## Tl2PdCl3Br (No. 38), uniaxially strained by +0.8% along [001]
DSH+SOC results
calculated band gap: 3.29 eV

## MgGa2S3Se (No. 1)
AM05 results
calculated band gap: 2.46 eV

## zinc blende ZnS (No. 216), under biaxial strain of -3% in the (111) plane
HSEsol results
calculated band gap: 3.25 eV
experiment: unstrained ZnS (sphalerite, F-43m): band gap = 3.6 eV (at Γ)

## Mg3Y4Al (P4/mmm)
HSE06 hybrid DFT results
calculated band gap: 0.00 eV

## LiYTe2 (No. 141)
HSE06 hybrid DFT results
calculated band gap: 1.56 eV

## ordered InP0.5Sb0.5 (No. 12)
HISS+SOC results
calculated band gap: 0.00 eV

## berndtite (SnS2) (No. 164), uniaxially strained by +0.8% along [11-20]
HSE06+D3(BJ) results
calculated band gap: 2.14 eV
experiment: SnS2 (P-3m1): band gap = 2.1 eV (n-type)

## YInW2O8 (No. 164)
r2SCAN meta-GGA results
calculated band gap: 4.06 eV

## Rb2InScS4 (No. 10), at the lattice parameters of Rb2YScS4
HSE06 hybrid DFT results
calculated band gap: 2.39 eV

## BaLa2Ag (No. 99)
HSE06 hybrid DFT results
calculated band gap: 0.00 eV

## K2ScSbTe3S (No. 6), uniaxially strained by -2.4% along [001]
optB88-vdW results
calculated band gap: 1.46 eV

## AlPS2Se2 (No. 1)
B1WC results
calculated band gap: 2.77 eV

## Fr2AsIBr4 (No. 107), at the lattice parameters of Fr2PIBr4
MS0 results
calculated band gap: 2.71 eV

## Cs2K2ZnP2 (No. 166)
WC results
calculated band gap: 1.05 eV

## Ba2IrNiO6 (No. 225), (001) biaxial strain, ε∥ = +3%, ε⊥ = 0
HSE06 hybrid DFT results
calculated band gap: 1.68 eV

## CoIrGe2 (No. 31), uniaxially strained by +1% along [010]
DFT-LDA results
calculated band gap: 0.00 eV